DFT results

amorphous Al2O3 with 7.2 OH per nm², reaction C4H4N* + H2 → pyrrole + H* at a full inhibitor layer of pyrrole (bound by pyrrole + OH* → C4H4N* + H2O; 2.7 per nm²), 1.11 nm² cell by HSE06-D3(BJ)//r²SCAN+rVV10 (remark: r2SCAN+rVV10 missed its lab check on layers' densities and losses; one patch of a glass that a learned potential made; the slab has a lower form) → reaction energy before product desorption, relative to the separated reactants 0.78 eV, overall energy change of reaction from isolated reactants to isolated products 1.54 eV, ΔE_des (gaseous product) 0.76 eV
gaseous AsCl2(SMe)⁺, doublet, cation of: dichloro(methanethiolato)arsine by ωB97X-D3(BJ) → Hirshfeld spin population on the methanethiolato ligand 0.93
SiOCH, modeled as methylated amorphous SiO2 with 2.8 Si-CH3 and 1.4 OH per nm², reaction OH* + Hthd → thd* + H2O (Hthd = 2,2,6,6-tetramethyl-3,5-heptanedione (enol)), A = 1.45 nm² per cell by ωB97M-V//r²SCAN+rVV10 (remark: r2SCAN+rVV10 missed its lab check on barriers; a higher saddle may lie on the way; one patch of a glass that a learned potential made; the slab may have a lower form) → activation energy from the adsorbed state 1.79 eV, transition-state energy referenced to the reactants at infinite separation 0.64 eV
intermediate of the gas-phase ligand exchange Mo(CH2CHCH2)Cp(CO)2 + AlH3 → MoH(CH2CHCH2)(CO)2 + AlH2Cp, singlet state, old and new bonds both present by ωB97X-D3(BJ) → relative entropy at 298 K and 1 bar (vs. separated reactants) -153.6 J/(mol K), molybdenum–aluminum interatomic distance for the additional bond joining the reactants 2.58 angstrom, order of the additional molybdenum-aluminum bond between the two reacting species from Mayer analysis 0.51, molybdenum–hydrogen interatomic distance for the additional bond joining the reactants 1.92 angstrom, order of the additional molybdenum-hydrogen bond between the two reacting species from Mayer analysis 0.35, total Hirshfeld charge of the reactant 1 fragment 0.01 e
4H-carborundum, Mo_i center, net spin moment: 2 μB for charge +2, 1 μB for charge +1 by DD-r²SCAN + one-dimensional multiphonon theory with HSE06 coupling (remark: the spin is unsure; from an extrapolated curve; such values missed their lab check badly, and real capture can be far faster) → direct NMP hole capture cross section, 300 K, charge state +1 9.6e-21 cm²
amorphous 1:1:2 indium-gallium-zinc oxide, Zn atom (bonded to 4 O; 3.69 Å from the defect) at an O vacancy holding one H (charge -1; as H on metal; the missing O was bonded to 2 In and 2 Zn; nearest metals Zn at 1.6 Å, In at 1.9 Å, Zn at 2.3 Å, In at 2.8 Å and Zn at 3.5 Å) by DFT (r2SCAN) (remark: not checked against measurements; a learned potential made the glass; metals trap two of the electrons, and in HSE06 such forms are almost never as stable as charge +1; without the cell's charged background, about 0.2 eV higher per unit of positive charge; with the core hole its sign may differ) → initial-state Zn 1s core-level shift (CLS) from the mean Zn binding energy in the defect-free film -0.20 eV, defect-induced initial-state shift in the Zn 1s binding energy of the same atom -0.09 eV
zircon-type hafnium(IV) silicate, P_Si center, charge 0, spin 1/2, about C2 symmetry, nucleus: Hf with 8 O at 2.11 to 2.27 Å, 3.5 Å from the atom with the most spin, mean of 2 alike by PBEsol on HSE06 geometries (remark: this charge is never the stable one) → Voronoi atomic spin population ρ 0.013 electrons
MeCHO adsorbed on bare TiN(100), undissociated, 0.86 molecules/nm² by r²SCAN+rVV10 → deformation energy of the substrate 1.25 eV, ΔE_def of the adsorbate 2.55 eV, adsorbate-surface interaction energy E_int at the adsorbed geometry -5.24 eV, nonlocal dispersion component of E_ads -0.27 eV